Computed values

## alpha-Al2O3 (R-3c), Ag on Al's site, charge +1, spin 1/2, about C1 symmetry, nucleus: O with 4 Al at 1.84 to 2.01 Å, 4.22 Å from the atom with the most spin
r2SCAN on HSE06 geometries results
remark: in a test radical the isotropic part was over 25% off the all-electron value
¹⁷O hyperfine coupling (A_xx + A_yy + A_zz)/3: -7.29 MHz
uniaxial hyperfine constant b of the oxygen-17 nucleus (A∥ = a + 2b): -3.73 MHz

## hafnium orthosilicate (I41/amd), v_Si center, charge +2, spin 2, about Cs symmetry, nucleus: O with 1 Si at 1.65 Å and 2 Hf at 2.15 to 2.25 Å, 2.59 Å from the atom with the most spin
r2SCAN on HSE06 geometries results
remark: a lower, rearranged state exists; the state is in doubt; in a test radical the isotropic part was over 25% off the all-electron value
¹⁷O hyperfine coupling (A_xx + A_yy + A_zz)/3: -8.83 MHz
uniaxial hyperfine constant b of the oxygen-17 nucleus (A∥ = a + 2b): 5.27 MHz

## α-quartz germanium oxide (P3121), Al_Ge–N_O, charge 0, spin 1, about C1 symmetry, nucleus: O with 2 Ge at 1.75 Å, 3.18 Å from the atom with the most spin
PBEsol on HSE06 geometries results
¹⁷O hyperfine coupling (A_xx + A_yy + A_zz)/3: -2.75 MHz
uniaxial hyperfine constant b of the oxygen-17 nucleus (A∥ = a + 2b): -1.23 MHz
eQV_zz/h at the ¹⁷O nucleus: -7.12 MHz
Voronoi spin population of the atom: 0.014 electrons

## ordered Hf0.5Zr0.5O2 (Pc), Ga_Hf–Si_Hf, polar orthorhombic phase, Hf and Zr in alternate (001) planes, charge 0, spin 1/2, about C1 symmetry, nucleus: O with 1 Ga at 1.89 Å, 1 Zr at 2.15 Å and 1 Hf at 2.22 Å, 2.99 Å from the atom with the most spin
r2SCAN on HSE06 geometries results
remark: a lower, rearranged state exists; in a test radical the isotropic part was over 25% off the all-electron value
¹⁷O hyperfine coupling (A_xx + A_yy + A_zz)/3: -4.51 MHz
uniaxial hyperfine constant b of the oxygen-17 nucleus (A∥ = a + 2b): -3.85 MHz

## monoclinic zirconium oxide (P21/c), Cl_O–Ge_Zr, charge 0, spin 1/2, on the O site with 3 Zr at a mean 2.09 Å, about C1 symmetry, nucleus: O with 1 Ge at 1.82 Å and 2 Zr at 2.06 to 2.17 Å, 1.82 Å from the atom with the most spin
DD-PBE0 on HSE06 geometries results
remark: this charge is never the stable one
¹⁷O hyperfine coupling (A_xx + A_yy + A_zz)/3: -32.8 MHz
uniaxial hyperfine constant b of the oxygen-17 nucleus (A∥ = a + 2b): -8.62 MHz
eQV_zz/h at the ¹⁷O nucleus: -4.01 MHz
Voronoi spin population of the atom: 0.050 electrons

## monoclinic HfO2 (P21/c), La on Hf's site next to Ta on Hf's site, charge -1, spin 1/2, about C1 symmetry, nucleus: O with 1 Hf at 2.01 Å, 1 Ta at 2.02 Å and 1 La at 2.40 Å, 2.02 Å from the atom with the most spin
PBEsol on HSE06 geometries results
¹⁷O hyperfine coupling (A_xx + A_yy + A_zz)/3: 4.97 MHz
uniaxial hyperfine constant b of the oxygen-17 nucleus (A∥ = a + 2b): -2.90 MHz
eQV_zz/h at the ¹⁷O nucleus: -1.85 MHz
Voronoi spin population of the atom: 0.038 electrons

## bixbyite indium sesquioxide, Hf_In–Zn_In, charge +1, spin 1/2, on the In site with 6 O at a mean 2.19 Å and the In site with 6 O at a mean 2.19 Å, about C1 symmetry, nucleus: O with 1 Zn at 2.06 Å and 3 In at 2.24 to 2.34 Å, 2.6 Å from the atom with the most spin
hybrid DFT (HSE06) results
remark: a lower, rearranged state exists
¹⁷O hyperfine coupling (A_xx + A_yy + A_zz)/3: -43.6 MHz
uniaxial hyperfine constant b of the oxygen-17 nucleus (A∥ = a + 2b): -55.5 MHz
eQV_zz/h at the ¹⁷O nucleus: -6.29 MHz
asymmetry of the EFG tensor: 0.08
Voronoi spin population of the atom: 0.347 electrons
s contribution to the site's PAW-sphere spin magnetisation: 0.008 electrons

## Si2N2O (Cmc21), C on N's site next to C on N's site, charge -1, spin 1/2, about C1 symmetry, nucleus: O with 2 Si at 1.61 to 1.63 Å, 2.79 Å from the atom with the most spin
hybrid DFT (HSE06) results
¹⁷O hyperfine coupling (A_xx + A_yy + A_zz)/3: -12.8 MHz
uniaxial hyperfine constant b of the oxygen-17 nucleus (A∥ = a + 2b): -2.06 MHz
eQV_zz/h at the ¹⁷O nucleus: -5.24 MHz
asymmetry of the EFG tensor: 0.12
Voronoi spin population of the atom: 0.012 electrons
s contribution to the site's PAW-sphere spin magnetisation: 0.002 electrons

## cubic Y2O3 (Ia-3), Ge on Y's site next to interstitial O, charge 0, spin 1/2, on the Y site with 6 O at a mean 2.28 Å, about C1 symmetry, nucleus: O with 1 Ge at 1.75 Å and 3 Y at 2.43 to 3.03 Å, 2.19 Å from the atom with the most spin
hybrid DFT (HSE06) results
remark: this charge is never the stable one
¹⁷O hyperfine coupling (A_xx + A_yy + A_zz)/3: -111 MHz
uniaxial hyperfine constant b of the oxygen-17 nucleus (A∥ = a + 2b): -22.5 MHz
eQV_zz/h at the ¹⁷O nucleus: -6.81 MHz
asymmetry of the EFG tensor: 0.34
Voronoi spin population of the atom: 0.138 electrons
s contribution to the site's PAW-sphere spin magnetisation: 0.014 electrons

## rock-salt magnesia, Hg_Mg center, charge -1, spin 1/2, about Oh symmetry, nucleus: O with 5 Mg at 1.93 to 2.12 Å and 1 Hg at 2.36 Å, 2.36 Å from the atom with the most spin, mean of 6 alike
hybrid DFT (HSE06) results
¹⁷O hyperfine coupling (A_xx + A_yy + A_zz)/3: -110 MHz
uniaxial hyperfine constant b of the oxygen-17 nucleus (A∥ = a + 2b): -12.2 MHz
eQV_zz/h at the ¹⁷O nucleus: 0.23 MHz
asymmetry of the EFG tensor: 0.00
Voronoi spin population of the atom: 0.082 electrons
s contribution to the site's PAW-sphere spin magnetisation: 0.012 electrons

## rutile SnO₂ (P4₂/mnm), substitutional Re impurity at the Sn site, charge +2, spin 1/2, about D2h symmetry, nucleus: O with 3 Sn at 2.05 to 2.10 Å, 3.78 Å from the atom with the most spin, mean of 4 alike
DD-PBE0 on HSE06 geometries results
¹⁷O hyperfine coupling (A_xx + A_yy + A_zz)/3: -8.24 MHz
uniaxial hyperfine constant b of the oxygen-17 nucleus (A∥ = a + 2b): -1.86 MHz
eQV_zz/h at the ¹⁷O nucleus: 6.85 MHz
Voronoi spin population of the atom: 0.011 electrons

## monoclinic gallia, Sn_Ga–Zn_Ga, charge +1, spin 1/2, on the Ga site with 4 O at a mean 1.84 Å and the Ga site with 6 O at a mean 2.00 Å, about Cs symmetry, nucleus: O with 3 Ga at 1.84 to 1.92 Å, 2.78 Å from the atom with the most spin, mean of 2 alike
r2SCAN on HSE06 geometries results
remark: in a test radical the isotropic part was over 25% off the all-electron value
¹⁷O hyperfine coupling (A_xx + A_yy + A_zz)/3: -1.96 MHz
uniaxial hyperfine constant b of the oxygen-17 nucleus (A∥ = a + 2b): -4.40 MHz

## B4 zinc(II) oxide, Ag_Zn–N_O, charge 0, spin 1, about C1 symmetry, nucleus: O with 3 Zn at 1.93 to 1.94 Å and 1 Ag at 2.25 Å, 3.44 Å from the atom with the most spin
hybrid DFT (HSE06) results
remark: the ground state is unsure
¹⁷O hyperfine coupling (A_xx + A_yy + A_zz)/3: -6.42 MHz
uniaxial hyperfine constant b of the oxygen-17 nucleus (A∥ = a + 2b): -4.30 MHz
eQV_zz/h at the ¹⁷O nucleus: 1.08 MHz
asymmetry of the EFG tensor: 0.30
Voronoi spin population of the atom: 0.053 electrons
s contribution to the site's PAW-sphere spin magnetisation: 0.002 electrons

## A-type lanthanum(III) oxide, Ti_La center, charge 0, spin 1/2, about Cs symmetry, nucleus: O with 1 Ti at 1.98 Å and 3 La at 2.36 to 2.37 Å, 1.98 Å from the atom with the most spin
DD-PBE0 on HSE06 geometries results
¹⁷O hyperfine coupling (A_xx + A_yy + A_zz)/3: 0.63 MHz
uniaxial hyperfine constant b of the oxygen-17 nucleus (A∥ = a + 2b): -6.07 MHz
Voronoi spin population of the atom: 0.036 electrons

## alpha-quartz SiO2 (P3221), N on O's site next to interstitial Li, charge -1, spin 1/2, about C1 symmetry, nucleus: O with 2 Si at 1.61 to 1.63 Å, 3.29 Å from the atom with the most spin
PBEsol on HSE06 geometries results
remark: this charge is never the stable one
¹⁷O hyperfine coupling (A_xx + A_yy + A_zz)/3: -22.7 MHz
uniaxial hyperfine constant b of the oxygen-17 nucleus (A∥ = a + 2b): -2.13 MHz
eQV_zz/h at the ¹⁷O nucleus: -5.32 MHz
Voronoi spin population of the atom: 0.030 electrons